Simulation summary

With ωB97M-V without VV10//ωB97X-D3(BJ), we obtain for gaseous BH3(PH3) (name: trihydrido(phosphine)boron) a dipole moment μ of 4.06 D. Calculations on the elementary step cyclo[C(CH2CH3)CH2CH2CH2CH2]* → cyclo[C(CH2CH3)CH2CH2CH2CH]* + H* on the Ni/Si-terminated NiSi(111) surface with rev-vdW-DF2 (remark: this method missed its lab check) yield an energy barrier for the surface reaction from the adsorbed initial state of 1.28 eV. With r2SCAN+rVV10, we obtain for rs-ZnO with 8.33 cation% Ca (zero pressure, one Zn44Ca4O48 SQS) a cell volume normalised by the number of cation sites of 19.86 Å3. Calculations on CH2C adsorbed on Mo(321) with rev-vdW-DF2 (remark: this method missed its lab check) yield a ΔE_form (ref. CH4(g) and H2(g)) of 1.07 eV. With a collision-limit estimate on ωB97M(2)//PBE0-D3(BJ), we obtain for the gas-phase reaction GaCl3(NCMe) → GaCl3 + MeCN (NCMe: acetonitrile) (remark: not checked against measurements) a log10 k_∞ (s⁻¹), upper bound, 200 °C of 7.6, a log10 k_∞ (s⁻¹), upper bound, 300 °C of 9.3 and a log10 k_∞ (s⁻¹), upper bound, 400 °C of 10.5. With PBE0-D3(BJ)//ωB97X-D3(BJ), we obtain for the gas-phase addition pathway from OsO4 + H2O to OsO3(OH)2 (remark: not checked against measurements) a heat of reaction ΔH at 298 K of 72.0 kJ mol⁻¹. Calculations on B-doped layered hexagonal GaN (8.33% of cation sites, layers held flat) (ε_xx = ε_yy = -2% referred to the wurtzite phase's (0001) plane, one SQS realization, Ga44B4N48) with r2SCAN+rVV10 yield an average Bader charge per Ga atom of 1.67 e, an average Bader charge per B atom of 2.29 e and an average Bader charge per N atom of -1.72 e. With transition-state theory on HSE06-D3(BJ)//r2SCAN+rVV10 with a CCSD(T) cluster correction, we obtain for the etch step (*Si)2(*SiCl)SiCl + MeOH(g) → (*Si)2(*SiCl)Si(OCH3) + HCl(g) (MeOH replacing Cl) on Cl-terminated Si(100)-(2×1) (one Cl per dimer atom) (lateral cell size: 1.18 nm²) (remark: r2SCAN+rVV10 missed its lab check on barriers) a common logarithm of the rate in s⁻¹ per empty site for crossing the barrier from the gas at 1 Torr and 25 °C of -8.3, a common logarithm of the rate in s⁻¹ per empty site for crossing the barrier from the gas at 1 Torr and 250 °C of -4.3, a common logarithm of the rate in s⁻¹ per empty site for crossing the barrier from the gas at 1 Torr and 600 °C of -2.1, a log₁₀[k(25 °C)/s⁻¹] for reaction from the adsorbed complex of -1.0 and a log₁₀[k(250 °C)/s⁻¹] for reaction from the adsorbed complex of 3.8. With a collision-limit estimate on ωB97M(2)//PBE0-D3(BJ), we obtain for the gas-phase reaction ZnCl2(NH3) → ZnCl2 + NH3 (remark: not checked against measurements) a log10 k_∞ (s⁻¹), upper bound, 200 °C of 6.0, a log10 k_∞ (s⁻¹), upper bound, 300 °C of 7.6 and a log10 k_∞ (s⁻¹), upper bound, 400 °C of 8.7. With harmonic transition-state theory on optB88-vdW//rev-vdW-DF2, we obtain for Ir(C2H4)2(ads) → Ir(C2H4)(ads) + C2H4(ads) on mixed-terminated (Al/Ir) IrAl(110) (remark: the same calculation in rev-vdW-DF2 missed its lab check on barriers) a base-10 logarithm of the forward reaction rate constant in s⁻¹ at 200 °C of 5.6, a base-10 logarithm of the forward reaction rate constant in s⁻¹ at 300 °C of 7.0, a base-10 logarithm of the forward reaction rate constant in s⁻¹ at 400 °C of 7.9 and a lg(k_rev/s⁻¹) at 300 °C, site-normalised, unit coverages of 6.0. With ωB97X-D3(BJ), we obtain for gaseous AsOBr2 (name: dibromooxoarsenic) a ZPE of 0.124 eV. Calculations on the etch step *ReO + *O → ReO2(g) (the Re is an adatom, and takes O from the terrace) on Re(0001) with 8.6 O per nm² on its terrace (1.05 nm² cell) with RPBE//r2SCAN+rVV10 (remark: not checked against measurements; a structure isn't fully relaxed) yield a reverse activation energy from the adsorbed products of 0.47 eV. Calculations on an In atom (bonded to 7 O; to 6 O without the defect; 2.65 Å from the defect) at interstitial H (charge -1; as a hydroxyl; nearest metals Zn at 2.5 Å, Zn at 2.6 Å, In at 2.6 Å, In at 2.8 Å and Ga at 2.9 Å) in non-crystalline InGaZnO4 with DFT (r2SCAN) (remark: not checked against measurements; a learned potential made the glass; metals trap two of the electrons, and in HSE06 such forms are almost never as stable as charge +1; includes a lasting rearrangement of the glass; without the cell's charged background, about 0.2 eV higher per unit of positive charge; with the core hole its sign may differ) yield an In 1s BE shift (initial state only) vs. mean In BE of the defect-free film of -0.18 eV and an In 1s binding energy shift in the initial-state approximation, relative to the same atom without the defect of -0.21 eV. With DFT (r2SCAN), we obtain for a Zn atom (bonded to 4 O; to 3 O without the defect; 3.13 Å from the defect) at an O vacancy holding two H (charge 0; as two H on metals; the missing O was bonded to 3 In and 1 Zn; nearest metals In at 2.0 Å, In at 2.2 Å, In at 2.3 Å, Zn at 3.1 Å and Ga at 3.6 Å) in amorphous In-Ga-Zn oxide (In:Ga:Zn = 2:1:1) (remark: such values missed their lab check; a learned potential made the glass; the sign means little, as η is near 1) a QCC C_Q for Zn-67 of 19.5 MHz and a η_Q of 0.94. With PBEsol + Boltzmann transport with a constant mean free path, we obtain for rock salt LaSb in Fm-3m, no. 225 (r2SCAN lattice parameters and atomic positions) (remark: the same calculation in r2SCAN missed its lab check; without dispersion, so weakly bound layers or chains may lie too far apart) an apparent carrier density 1/(e·abs(⟨R_H⟩)) at 295 K of 0.234 ×10²² cm⁻³ and a Hall mobility at 295 K divided by the mean free path in nm of 2.24 cm²/(V s). With DD-RSH-CAM, we obtain for Ar_i in cassiterite (SnO2) (remark: the carriers may be the host's own; a lower state may be missing; this method missed its lab check) a highest stable charge q of 2 e and a lowest value of q among the stable charge states of 0.00 e. Calculations on an atomic Co adlayer on cobalt (0001) (periodic surface cell of 0.85 square nanometres) with r2SCAN+rVV10//rev-vdW-DF2 (remark: not checked against measurements; lies above a mixture of thinner and denser layers in rev-vdW-DF2) yield an E_f per adsorbate at 4.7 nm⁻² (average, referenced to bulk Co) of 0.72 eV and an E_f per adsorbate at 7.1 nm⁻² (average, referenced to bulk Co) of 0.61 eV. With r2SCAN-D4//ωB97X-D3(BJ), we obtain for gaseous c-C3F6O (name: hexafluoropropylene oxide) (remark: this method's mean absolute error is over its lab check's limit) a VIE of 12.10 eV. With optB88-vdW//rev-vdW-DF2, we obtain for the decomposition of surface-bound Ru(CH2CHCHCH2) to surface-bound Ru(CH2CHCHCH) and H on Ru(0001) with 11.8 coadsorbed O atoms per nm² (periodic surface cell of 1.02 square nanometres) (remark: this method puts whole depositions too far uphill) a reaction energy relative to isolated adsorbed species, without coadsorbate interactions of 0.88 eV. With r2SCAN + SOC + Boltzmann transport with a constant mean free path, we obtain for rhombohedral Mo6SbS8 in R-3, no. 148 (r2SCAN lattice parameters and atomic positions) (remark: not checked against measurements) a transverse Lorentz-force magnetoresistance Δρ/ρ (mean over three axes, B × MFP = 100 T nm) of 1.5 %, a transverse Lorentz-force magnetoresistance Δρ/ρ (mean over three axes, B × MFP = 1000 T nm) of 42 %, a relative resistivity change from orbital motion in a longitudinal magnetic field, averaged over three axes at Bℓ = 100 T nm of 0.86 % and a relative resistivity change from orbital motion in a longitudinal magnetic field, averaged over three axes at Bℓ = 1000 T nm of 22 %. Calculations on PF3 on Si-terminated tetragonal MoSi2(112) with 15.7 preadsorbed Si atoms/nm² (periodic surface cell of 1.65 square nanometres) with r2SCAN+rVV10//rev-vdW-DF2 (remark: the same calculation in rev-vdW-DF2 missed its lab check on clean surfaces; the search may have missed a lower arrangement of the layer; the layer is metastable; the clean surface's cell may differ in width) yield a ΔΔE_ads vs. clean surface (positive = weaker binding) of -0.16 eV. Calculations on Ge–Ge bond rupture on H₂O attack in aqueous medium (germanium represented by the cluster Ge(GeH3)2(OH)–GeH3) (+3 explicit H2O, pure H2O, direct, no adduct) with ωB97M-V/C-PCM//B3LYP-D4 (remark: this method missed its lab check; the change with temperature is unreliable; rough, as its top isn't a saddle; ωB97M-V's barriers for Ge and SiGe are far above those from measured etch rates) yield a decadic logarithm of the Eyring–Polanyi rate per bond in s⁻¹ at 80 °C in neat water of -11.6 and a decadic logarithm of the Eyring–Polanyi rate per bond in s⁻¹ at 160 °C in neat water of -8.6. Calculations on gaseous SiHCl (name: chlorosilylene) with ωB97M-V//ωB97X-D3(BJ) yield a VIE of 9.45 eV, an adiabatic ionization potential of 9.13 eV and an adiabatic electron affinity (EA_a) of 1.05 eV. With PBEsol on r2SCAN geometries, we obtain for vacancy-assisted Ni migration in hexagonal WC in P-6m2, no. 187 (occupying the W lattice site, associated with a missing W atom) (remark: not checked against measurements) a solute–vacancy binding enthalpy at 0 K (positive when the pair is bound) of 0.49 eV. With r2SCAN with HSE06 band edges, we obtain for Ti_Al in Al5Y3O12 garnet (at the 16a Wyckoff position with 6 O nearest neighbours, average distance 1.92 Å) (remark: such peaks were too low in GaN; this method missed its lab check on levels) a luminescence band maximum for radiative capture of a hole by the defect with charge 0 of 3.40 eV. Calculations on the reaction AlH(CH3)* → Al(CH3)* + H* on Al/Sc-terminated Al3Sc(111) with RPBE//rev-vdW-DF2 (remark: no saddle was found on the path) yield an energy of the highest point on the proposed path relative to the adsorbed reactant of 0.37 eV. With DFT (r2SCAN), we obtain for Cl substituting for Ni at the Σ5 (210)[001] symmetric tilt grain boundary in NiAl with the CsCl structure (replacing Ni at the most compressed boundary site, coverage of one solute atom per 0.73 nm²) (remark: not checked against measurements) an E_seg vs. substitutional solute in bulk NiAl (E_seg < 0: segregation favored) of -0.97 eV. With r2SCAN with semicore states, we obtain for an O atom (bonded to 3 In and 1 Zn at 2.00 to 2.29 Å) in amorphous 4:2:3 indium-gallium-zinc oxide (undefected host, quenched structure no. 1) (remark: such values missed their lab check; a learned potential made the glass) a C_Q (e²qQ/h) of ¹⁷O of -2.04 MHz. With DFT (LDA), we obtain for Pca21-phase ZrO2 doped with 3.12% Ga and 3.12% Sc (cation-site basis) and containing 1.56% compensating O vacancies (O-site basis) (zero stress, single Zr30GaScO63 SQS cell, homogeneous polarization switching with polar and spacer layers interchanged) (remark: the same calculation in r2SCAN+rVV10 missed its lab check; real films switch at far lower fields) an intrinsic coercive field from the maximum slope of the switching path, forward of 9.1 MV/cm and an intrinsic coercive field from max. dE/dP along the path, backward switching of 6.4 MV/cm. Calculations on Pd on Ge's site in GeSi3 in P-4m2 (an ordered alloy) with r2SCAN with HSE06 band edges (remark: a charge may not be stable; this method missed its lab check) yield a lowest value of q among the stable charge states of -1 e. Calculations on Gd-doped m-ZrO2 (P21/c), 6.25 cat% Gd, with 1.56% compensating O vacancies (film constrained in plane to the (001) net of the polar phase, biaxially strained by +2%, own lowest-energy orientation, alloy modeled by one Zr30Gd2O63 SQS) with DFT (PBEsol) (remark: not checked against measurements) yield a mean strain-clamped static permittivity, electronic plus ionic of 20.2, a strain-clamped static permittivity along the film normal, with both the long axis and the twofold axis in the plane of the film of 22.7, a mean electronic dielectric constant of 5.19, a lowest principal static κ at fixed strain of 17.4, an intermediate principal value of the clamped static dielectric tensor of 20.6 and a highest principal component of the static clamped-strain permittivity of 22.7. Calculations on rutile TiO2 with 2 Al_Ti and 1 V_O per 8-f.u. cell (monodomain (110) epilayer, -2% biaxial strain, most stable arrangement identified, sp. gr. Cm, ideal rutile crystal axes a ≤ b, constant-strain conditions at 0 K) with r2SCAN+rVV10 with PBEsol's Born charges and ε∞ (remark: this method missed its lab check; undoped rutile TiO2 comes out much too soft) yield an out-of-plane dielectric constant between fields of ±1 MV/cm of 23.7, an out-of-plane polarization change ΔP_⊥ under a field of 1 MV/cm applied in the stiffer sense of 1.96 μC/cm2 and a stored energy density at an out-of-plane field of 1 MV/cm in the stiffer direction of 0.97 J/cm³.